| Crystal | Space group | Functional | Lightness in the CIE L*a*b* color space | CIELAB a* | Yellowness (b*) | CIELAB chroma C* |
|---|---|---|---|---|---|---|
| Ca5Ag2Al | I4/mcm, No. 140 | r2SCAN | 87 | -1 | 1 | 1 |
| BaAuZn2Ga | I4mm, No. 107 | r2SCAN | 85 | -1 | 3 | 3 |
| SrScPt2Cu | I-4m2, No. 119 | r2SCAN | 72 | 1 | 4 | 4 |
| YAgGa | P-62m, No. 189 | r2SCAN | 75 | 1 | -2 | 2 |
| Sc4MgPdAl2 | R-3m, No. 166 | r2SCAN | 78 | 1 | 4 | 4 |
| ScNiRu2B | P4/mmm, No. 123 | r2SCAN | 77 | 0.00 | 0.00 | 0.00 |
| Th6Sb3AsP2 | C2/m, No. 12 | r2SCAN+rVV10 | 63 | -6 | -4 | 7 |
| CaIn | Pm-3m | r2SCAN | 81 | 10 | 2 | 11 |
| Y2Rh4GaSi3 | P-4m2, No. 115 | r2SCAN | 75 | 5 | 1 | 5 |
| BaRhIrCu | R3m, No. 160 | r2SCAN | 76 | -1 | 0.00 | 1 |
| Rh4Sn3Sb | Pm, No. 6 | r2SCAN | 78 | 0.00 | 7 | 7 |
| Hf4InAl | C2/m | r2SCAN | 77 | 2 | 3 | 4 |
| Pd2Cu3Ga8 | Cmmm, No. 65 | r2SCAN | 85 | -1 | -1 | 1 |
| Ba2CuAu3Sn4 | P-4m2, No. 115 | r2SCAN | 75 | 0.00 | 1 | 1 |
| HfNb2Ga | Cmcm, No. 63 | r2SCAN | 81 | -2 | 8 | 8 |
| Zr2Rh3Zn2 | C2/m, No. 12 | r2SCAN | 75 | 3 | 4 | 5 |